Simulation summary

| crystal | case | functional | remark | equilibrium charge state with EF = E_VBM of In₀.₅Ga₀.₅As [e] | stable charge q at the In₀.₅Ga₀.₅As conduction-band edge Fermi level position [e] |
|---|---|---|---|---|---|
| As on Ga's site near the interface of Al2O3 on As-terminated In0.5Ga0.5As(001) | 5.4 Å into the In0.5Ga0.5As from interface 2, the lower As-terminated (001) face of In0.5Ga0.5As against Al2O3, at a site bonded to 4 As | DFT-HSE06 | one site in one model; shallow levels aren't counted | 2 | 0.00 |